Calculated properties

According to SevenNet-l3i5 (machine-learned potential), Ga7Sb2As5 (space group R3m) has a shear modulus (Hill average) of 26.07 GPa, a Young's modulus (Hill average) of 67.33 GPa, an elastic constant C11 of 93.16 GPa, an elastic constant C12 of 37.90 GPa, an elastic constant C13 of 32.30 GPa and an elastic constant C33 of 93.18 GPa.

At the MACE-MPA-0+D3(BJ) (machine-learned potential) level, monoclinic GeC2O6 (space group C2, monoclinic) shows a shear modulus (Hill average) of 71.80 GPa, a Young's modulus (Hill average) of 178.9 GPa, a Poisson's ratio (Hill average) of 0.246, a longitudinal speed of sound in a polycrystal of 7.523 km/s, a transverse speed of sound in a polycrystal of 4.367 km/s and an elastic Debye temperature of 682.6 K.

According to SevenNet-l3i5 (machine-learned potential), cubic PbNbO3 (space group Pm-3m, cubic) has a shear modulus (Hill average) of 61.86 GPa, a Young's modulus (Hill average) of 165.0 GPa, an elastic constant C11 of 302.4 GPa, an elastic constant C12 of 96.94 GPa, an elastic constant C44 of 43.50 GPa and a Poisson's ratio (Hill average) of 0.334.

At the PET-OMAD-S (machine-learned potential) level, cubic Sc3GaGe (space group Pm-3m, cubic) shows a shear modulus (Hill average) of 39.66 GPa, a Young's modulus (Hill average) of 98.74 GPa, an elastic constant C11 of 180.7 GPa, an elastic constant C12 of 6.37 GPa, an elastic constant C44 of 21.93 GPa and a Poisson's ratio (Hill average) of 0.245.

At the PET-OMAD-S (machine-learned potential) level, Hf3ZrTa2N6 (space group C2) shows a shear modulus (Hill average) of 146.1 GPa, a Young's modulus (Hill average) of 370.3 GPa, a Poisson's ratio (Hill average) of 0.267, a longitudinal speed of sound in a polycrystal of 5.854 km/s, a transverse speed of sound in a polycrystal of 3.300 km/s and an elastic Debye temperature of 490.5 K.

According to SevenNet-0 (machine-learned potential), Mn3Ir2Al3 (space group P-6m2) has a shear modulus (Hill average) of 41.96 GPa, a Young's modulus (Hill average) of 114.7 GPa, an elastic constant C11 of 221.7 GPa, an elastic constant C12 of 144.4 GPa, an elastic constant C13 of 82.32 GPa and an elastic constant C33 of 228.6 GPa.

At the PET-OMAD-S (machine-learned potential) level, rhombohedral TlGaTe2 (space group R-3m, rhombohedral) shows a shear modulus (Hill average) of 14.16 GPa, a Young's modulus (Hill average) of 38.33 GPa, an elastic constant C11 of 61.98 GPa, an elastic constant C12 of 39.53 GPa, an elastic constant C13 of 33.59 GPa and an elastic constant C33 of 56.50 GPa.

At the r2SCAN meta-GGA level, ZnAl2O4 spinel shows a shear modulus (Hill average) of 109.7 GPa, a Young's modulus (Hill average) of 280.9 GPa, an elastic constant C11 of 306.0 GPa, an elastic constant C12 of 166.2 GPa and an elastic constant C44 of 148.5 GPa. Experiment gives ZnAl2O4 (Fd-3m) a shear modulus of 95.1 GPa (gahnite, Voigt-Reuss-Hill average, Brillouin scattering), a Young's modulus of 230 GPa (ceramic), a C11 of 295 GPa (spinel, single crystal, 298 K, Brillouin scattering), a C12 of 163 GPa (spinel, single crystal, 298 K, Brillouin scattering) and a C44 of 139 GPa (spinel, single crystal, 298 K, Brillouin scattering).

At the PET-OMAD-S (machine-learned potential) level, monoclinic Hf2ZrTiN4 (space group P2/m, monoclinic) shows a shear modulus (Hill average) of 146.6 GPa, a Young's modulus (Hill average) of 364.6 GPa, a Poisson's ratio (Hill average) of 0.244, a longitudinal speed of sound in a polycrystal of 6.447 km/s, a transverse speed of sound in a polycrystal of 3.754 km/s and an elastic Debye temperature of 557.2 K.

According to MACE-MPA-0 (machine-learned potential), orthorhombic TaTiSi2 (space group Cmmm, orthorhombic) has a shear modulus (Hill average) of 64.44 GPa and a Young's modulus (Hill average) of 171.1 GPa.

According to MACE-MPA-0+D3(BJ) (machine-learned potential), orthorhombic HfZrO3S (space group Pmm2, orthorhombic) (on the lattice of HfZrO3Se) has a shear modulus (Hill average) of 34.51 GPa, a Young's modulus (Hill average) of 86.04 GPa, a Poisson's ratio (Hill average) of 0.246, a longitudinal speed of sound in a polycrystal of 4.124 km/s, a transverse speed of sound in a polycrystal of 2.393 km/s and an elastic Debye temperature of 313.3 K.

According to PET-MAD-S 1.6 (machine-learned potential), orthorhombic TaWMo2N4 (space group Pmm2, orthorhombic) has a shear modulus (Hill average) of 129.7 GPa, a Young's modulus (Hill average) of 336.9 GPa, a Poisson's ratio (Hill average) of 0.299, a longitudinal speed of sound in a polycrystal of 6.046 km/s, a transverse speed of sound in a polycrystal of 3.236 km/s and an elastic Debye temperature of 495.1 K.

According to DFT (PBEsol), In3GaP4 (space group Amm2) has a shear modulus (Hill average) of 35.66 GPa, a Young's modulus (Hill average) of 91.45 GPa, a Poisson's ratio (Hill average) of 0.282, a Vickers hardness (empirical estimate) of 5.384 GPa and a longitudinal speed of sound in a polycrystal of 5.029 km/s.

At the PET-MAD-S 1.6 (machine-learned potential) level, tetragonal SnCdSeTe (space group P4/mmm, tetragonal) shows a shear modulus (Hill average) of 25.82 GPa, a Young's modulus (Hill average) of 66.18 GPa, an elastic constant C11 of 94.51 GPa, an elastic constant C12 of 47.23 GPa, an elastic constant C13 of 21.27 GPa and an elastic constant C33 of 90.28 GPa.

According to DFT (PBE), MnO2 (space group Fd-3m) has a shear modulus (Hill average) of 67.58 GPa, a Young's modulus (Hill average) of 167.0 GPa, an elastic constant C11 of 168.2 GPa, an elastic constant C12 of 73.72 GPa and an elastic constant C44 of 85.93 GPa.

At the DFT (PBE) level, tetragonal Ba2AlNbO6 (space group P4/mmm, tetragonal) (on the lattice of Pb2AlNbO6) shows a shear modulus (Hill average) of 118.5 GPa, a Young's modulus (Hill average) of 295.3 GPa, an elastic constant C11 of 355.7 GPa, an elastic constant C12 of 122.7 GPa and an elastic constant C13 of 126.3 GPa.